According to r2SCAN meta-GGA, HfMnAs2 (P-6m2) has a mean Bader basin volume (Hf) of 14.2 Å³, a mean Bader basin volume (Mn) of 11.9 Å³ and a mean Bader basin volume (As) of 24.8 Å³.
According to r2SCAN meta-GGA, Ti2Fe2Ni2GaAl (P-4m2) has a mean Bader basin volume (Ti) of 9.4 Å³, a mean Bader basin volume (Fe) of 15.0 Å³, a mean Bader basin volume (Ni) of 15.4 Å³, a mean Bader basin volume (Ga) of 13.5 Å³ and a mean Bader basin volume (Al) of 7.0 Å³.
According to r2SCAN meta-GGA, BaCa2Au2 (Cmc2_1) has a mean Bader basin volume (Ba) of 32.0 Å³, a mean Bader basin volume (Ca) of 16.9 Å³ and a mean Bader basin volume (Au) of 46.3 Å³.
According to r2SCAN+U, Ti3V2W(PO4)6 (R3) has a mean Bader basin volume (Ti) of 7.3 Å³, a mean Bader basin volume (V) of 11.9 Å³, a mean Bader basin volume (W) of 13.2 Å³, a mean Bader basin volume (P) of 2.8 Å³ and a mean Bader basin volume (O) of 15.3 Å³.